Simulation summary

crystal, space group, system, theory, remark, result
stibnite Sb2S3, Pnma, "Al replacing Sb, 4c site, 5-fold coordinated by sulfur, average site–S distance 2.70 Å", r²SCAN+rVV10 with HSE06 band edges, a charge may not be stable; a lower state may be missing, transition level above valence band (0/-2) 1.53 eV; transition level below conduction band (0/-2) 0.30 eV
perovskite BaTiO3 with 2 Na for Ba and 1 O vacancy in 8 formula units, -, "lowest arrangement found, stress-free, space group Pm, pseudocubic axes a ≤ b ≤ c", DFT (PBEsol), "not checked against measurements; the cell is polar, so this may be a frozen ferroelectric's response; includes local shifts around the defects", ionic polarization from formal charges 23.4 μC/cm²
pristine Pt(111), -, "surface Pt atom (bonded to 9 Pt, and to C and Ni of the adsorbate; 0.1 Å above the adsorbate-free surface's top heavy atom) beside the adsorbed product of the step Ni(CO)4 → Ni(CO)3* + CO*, surface coverage 0.94 nm⁻²", r²SCAN ΔSCF on r²SCAN+rVV10 geometries, "its lab check passed, but had no case like this; the program warned about the relaxation's electronic state; the product may have lower forms", "core-level Pt 4f7/2 binding energy (from the Fermi level, calibrated to one measured line) 71.23 eV; core-level Pt 4f7/2 binding-energy shift (relative to the substrate's own line) 0.17 eV; initial-state part of the Pt 4f7/2 shift (relative to the substrate's own line) -0.20 eV; final-state (screening) part of the Pt 4f7/2 shift (relative to the substrate's own line) 0.37 eV"
amorphous In-Zn-O with In:Zn = 2:1, -, "In atom (bonded to 6 O; 3.68 Å from the defect) at interstitial H (charge -1; as H on metal; nearest metals Zn at 1.8 Å, In at 1.9 Å, Zn at 2.3 Å, Zn at 2.9 Å and In at 3.5 Å)", HSE06 on r²SCAN geometries, "such values missed their lab check, which had only other elements; a learned potential made the glass; usually not the lowest form at this charge", quadrupole coupling C_Q of ¹¹⁵In -72 MHz